First-principles data

Formula  Space group  Case  Method  Remark  Result
GaN  -  sodium-on-gallium substitution, charge 0, spin 1, about Cs symmetry, nucleus: Na with 4 N at 2.18 to 2.25 Å, part of the defect, 2.25 Å from the atom with the most spin  HSE  -  ²³Na quadrupolar coupling constant CQ -5.65 MHz; asymmetry parameter η 0.60; spin-up minus spin-down electron count in the atom's Voronoi cell 0.051 electrons; s contribution to the site's PAW-sphere spin magnetisation -0.002 electrons; atomic p spin population ρp (PAW sphere) 0.018 electrons
bixbyite In₂O₃  Ia3̄  sodium-on-indium substitution, charge -1, spin 1/2, on the In site with 6 O at a mean 2.18 Å, about C1 symmetry, nucleus: Na with 6 O at 2.29 to 2.48 Å, part of the defect, 2.48 Å from the atom with the most spin  PBEsol on HSE06 geometries  this charge is never the stable one  ²³Na quadrupolar coupling constant CQ 2.70 MHz; spin-up minus spin-down electron count in the atom's Voronoi cell 0.001 electrons